First-principles data

compound	space group	case	theory	remark	surface energy [J/m2]
Hf3GaN	Cmcm	(110) surface, 12.7 Å film	r2SCAN meta-GGA	-	2.3
(11-20) ZrHfAsP surface	#160	5.5 Å thick film	PET-OMat-S (machine-learned potential)	-	1.6
(11-20) Cu7Ag2 surface	#148	4.6 Å thick film	DFT (PBEsol)	-	1.5
(001) InMgCa surface	#62	8.7 Å thick film	AM05	-	0.9
(110) CrW3V4 surface	#123	6.4 Å thick film	r2SCAN meta-GGA	-	3.2
CdS	R3m	(11-20) surface, 10.3 Å film	HSE06 hybrid DFT	-	0.4
(100) Ru2BaGe2 surface	#70	6.3 Å thick film	DFT (PBEsol)	-	1.4
(010) CoCa2TeO6 surface	#14	8.4 Å thick film	HSE06 hybrid DFT	-	1.5
(010) orthorhombic WP surface	-	8.1 Å thick film	r2SCAN+SOC	doubtful: it includes the strain energy of another functional's geometry	2.1
(11-20) MgCN2 surface	#166	9.8 Å thick film	BLYP	doubtful: it includes the strain energy of another functional's geometry	0.5
(100) AlScGe surface	#12	8.2 Å thick film	r2SCAN meta-GGA	-	1.0
(11-20) AuSrAs surface	#187	4.4 Å thick film	DFT (PBEsol)	-	0.9
(110) InAu3Sb2 surface	#139	8.4 Å thick film	MACE-MPA-0 (machine-learned potential)	-	0.3
(001) Al2La8Ge surface	#12	13.4 Å thick film	HSE06 hybrid DFT	doubtful: it includes the strain energy of another functional's geometry	0.9
(110) Bi2In3Sr2 surface	#12	9.5 Å thick film	optB88-vdW	doubtful: it includes the strain energy of another functional's geometry	0.5
(11-20) WTaC2 surface	#187	4.4 Å thick film	SOGGA	doubtful: it includes the strain energy of another functional's geometry	3.7
(010) beta-NaFeO2-type CdGeN2 surface	-	13.7 Å thick film	PET-OMat-S (machine-learned potential)	-	1.3
(11-20) Mg2SrP2 surface	#164	12.8 Å thick film	LAK	doubtful: it includes the strain energy of another functional's geometry	1.0
(100) HgCd2Te3 surface	#31	4.6 Å thick film	HISS	doubtful: it includes the strain energy of another functional's geometry	0.2
(010) YLuO4 surface	#8	5.4 Å thick film	DFT (PBEsol)	-	1.5
(11-20) AlNbTiN surface	#187	4.5 Å thick film	HSE06 hybrid DFT	doubtful: it includes the strain energy of another functional's geometry	2.3
(101) Ga2Sr3O6 surface	#139	3.8 Å thick film	SevenNet-l3i5 (machine-learned potential)	-	0.7
(100) EuC2 surface	#139	5.7 Å thick film	HISS	doubtful: it includes the strain energy of another functional's geometry	1.0
(10-10) ZrNiAl-type SnPdLa surface	-	6.6 Å thick film	TM	doubtful: it includes the strain energy of another functional's geometry	1.4